Computed values

- MgF2(110) surface, ligand transfer F* + Al(CH3)3 → CH3* + AlF(CH3)2, which hands CH3 to a top Mg atom (originally bonded to 5 F; already with 1 CH3 in place of as many F), 1.58 nm² cell: rev-vdW-DF2//r2SCAN+rVV10 (remark: r2SCAN+rVV10 missed its lab check on barriers; no saddle was found; the barrier may be largely the molecule's release from another site; the product has a lower form) activation barrier (from the adsorbed state) 3.08 eV
- α-cristobalite SiO2(101) surface with 4.9 single silanols/nm², etch step (*O)3Si(CH3) + OH(g) → (*O)3Si(CH2•) + H2O(g) (OH• taking H), 1.63 nm² cell: HSE06-D3(BJ)//r2SCAN+rVV10 with a ωB97M-V cluster correction (remark: r2SCAN+rVV10 missed its lab check on barriers; a barrierless path may exist; semilocal DFT tends to lower or remove radicals' barriers) activation barrier (from the adsorbed state) 0.12 eV, transition-state energy (relative to the separated reactants) -0.32 eV, reverse barrier (from the adsorbed products) 0.93 eV, overall barrier (largest rise from any state to a later one, desorption included) 0.62 eV